DFT results

clean (-111) face of HfO2 in the monoclinic phase, C atom (in C6H4N3; bonded to N and 2 C; one of 2 alike) of reacted benzotriazole (split into C6H4N3 (on Hf) and H (on O)), coverage 0.76 × 10¹⁴ cm⁻²
functional: HSE06 ΔSCF on r²SCAN+rVV10 geometries
remark: its lab check passed, but had no case like this; other products may be lower
C 1s BE (vs. E_vac of the adsorbate-free surface, one-point calibration to experiment): 290.31 eV